When a vacuum-separated HfO2 (100) slab containing 6 cation planes and constructed from the non-centrosymmetric orthorhombic structure (space group Pca2_1) (polar axis c, with 2 HF taken up on each face per 25 Å² cell) is calculated with r2SCAN on r2SCAN+rVV10 geometries (remark: not checked against measurements), the γ_surf (mean of both faces, relative to the crystal and free HF at 0 K) is -0.94 J/m2, the energy with respect to the bulk monoclinic (P21/c) phase and isolated HF at 0 K is -186.6 meV per cation, the bulk energy difference ΔE, parent phase minus monoclinic (P21/c) phase is 61.7 meV per cation and the [E(slab + n HF) − E(bare slab) − n E(HF)]/n is -2.087 eV. When a freestanding (100)-oriented cubic Fm-3m ZrO2 thin film with a thickness of 8 cation layers (bare, held to its symmetry) is calculated with one-shot HSE06 on r2SCAN+rVV10 orbitals and geometries (remark: not checked against measurements; keeps its phase only while its symmetry is held), the γ_surf (mean of both faces) is 2.29 J/m2 and the ΔE vs. bulk monoclinic (P21/c) is 634.5 meV per cation.